| crystal | system | theory | remark | initial-state ΔBE(O 1s) vs. defect-free crystal (single atom at r = 3.2 Å from defect center) [eV] | initial-state ΔBE(O 1s) vs. defect-free crystal (single atom at r = 3.3 Å from defect center) [eV] | O 1s binding energy shift from the defect-free crystal in the initial-state approximation, for one atom 3.5 Å from the defect centre (lower value of 2 site types at this distance) [eV] | O 1s BE shift vs. defect-free bulk in the initial-state approximation (single atom 3.5 Å from the defect centre, higher-valued of 2 environments at this distance) [eV] | initial-state ΔBE(O 1s) vs. defect-free crystal (single atom at r = 3.9 Å from defect center) [eV] | initial-state ΔBE(O 1s) vs. defect-free crystal (single atom at r = 4.0 Å from defect center) [eV] |
|---|---|---|---|---|---|---|---|---|---|
| m-hafnium dioxide | complex formed by a hafnium-site vacancy and niobium on the hafnium site, charge state -3 | DFT-r2SCAN | such values missed their lab check | -1.21 | -0.73 | -1.31 | -0.61 | -0.51 | -1.29 |